DFT results

At the r²SCAN+rVV10 level, GaNaCl4 (I-4, no. 82) shows a net magnetization of 0.0 μ_B/atom.
At the r²SCAN+rVV10 level, Ba2Na5O (P-3m1, no. 164) shows a net magnetization of 0.0 μ_B/atom.
At the DFT-PBE level, ZnHf4C3 (R-3m, no. 166) shows a net magnetization of 0.0 μ_B/atom.
At the DFT (LDA) level, KAgPb3 (I4mm) shows a net magnetization of 0.0 μ_B/atom.
At the rev-vdW-DF2 level, BiSb2TeBr (R3m, no. 160) shows a net magnetization of 0.0 μ_B/atom.
At the DFT-r2SCAN level, Pt3Ni3TiZr (P63/mmc, no. 194) shows a net magnetization of 0.0 μ_B/atom.
At the DFT-r2SCAN level, Tc2TiGe (Fm-3m, no. 225) shows a net magnetization of 0.1 μ_B/atom.
According to DFT-r2SCAN, Cs3AsO4 (I-42m, no. 121) has a net magnetization of 0.0 μ_B/atom.
At the DFT-r2SCAN level, MnCaAs2 (Imm2, no. 44) shows a net magnetization of 0.0 μ_B/atom.
According to DFT-r2SCAN, CuBaCl (P4/nmm, no. 129) has a net magnetization of 0.0 μ_B/atom.
At the r²SCAN+rVV10 level, HgCdP4 (Pc) shows a net magnetization of 0.0 μ_B/atom.
At the r²SCAN+rVV10 level, Pt4SiBi2 (P4/nmm, no. 129) shows a net magnetization of 0.0 μ_B/atom.
According to DFT-r2SCAN, CdK2I4 (P21, no. 4) has a net magnetization of 0.0 μ_B/atom.
At the DFT-HSE06 level, K3BiF6 (Fm-3m) shows a net magnetization of 0.0 μ_B/atom.
At the DFT-HSE06 level, Ca3CTe (Pm-3m) shows a net magnetization of 0.0 μ_B/atom.
According to DFT-r2SCAN, Zn4Mg2Lu (I4/mmm, no. 139) has a net magnetization of 0.0 μ_B/atom.